First-principles data

Formula & Symmetry & Case & Method & Remark & Total magnetization of the cell [μ_B] & Largest atomic spin magnetic moment [μ_B] \\
\hline
LTO La$_2$NiO$_4$ & - & substitutional Pb on the La site, doped with 12.5% lead & HISS & doubtful & 7 & 1.627 \\
monoclinic Cu1 La1 S2 & P2$_1$/c & substitutional As on the S site (3-fold site), 1 in every 16 substituted & r²SCAN & - & 0.991 & 0.213 \\
trigonal Mo3 Se4 Te4 V1 & P3m1 & neutral Te vacancy (site 3 of 4), simulation box of 36 atoms & BEEF-vdW & doubtful: the moment doesn't fit the electron count, so bands are partly filled on this k-mesh & 2.821 & 0.925 \\
cubic O3 Rb1 U1 & Pm$\bar{3}$m & substitutional Na on the Rb site, 1 in every 8 substituted & r²SCAN & - & 8 & 1.084 \\
γ-indium(II) selenide & - & substitutional Cr on the Se site (site 2 of 2), 1 in every 14 substituted & r²SCAN+D3(BJ) & - & 4 & 4.132 \\
Cs3AgF4 & Immm & neutral Cs vacancy (6-fold site), 32-atom cell & r²SCAN+D3(BJ)-ATM & - & 1 & 0.195 \\
orthorhombic zinc selenite (ZnSeO$_3$) & Pnma & substitutional Bi on the Zn site, 1 in every 8 substituted & PBEsol & - & 1 & 0.136 \\
Hf2 S4 Se2 Zr1 & - & substitutional vanadium on the Zr site in a sheet, 1 in every 4 substituted & PBEsol & - & 1 & 0.913 \\
triclinic Ge2 O5 Sr1 & P$\bar{1}$ & neutral Sr vacancy, simulation box of 48 atoms & r²SCAN & - & 2 & 0.713 \\
wurtzite magnesium telluride & - & substitutional Co on the Mg site, 1 in every 24 substituted & mTASK & - & 2.991 & 2.626 \\
tetragonal Cu1 Na5 O2 Te1 & P4/mmm & neutral Na vacancy (14-fold site), simulation box of 36 atoms & r²SCAN+D4 & doubtful & 0.424 & 0.116 \\
NiO & Fm-3m & C substituting for O, 1 in 16 & r²SCAN+rVV10 & not the ground state & 28 & 1.695 \\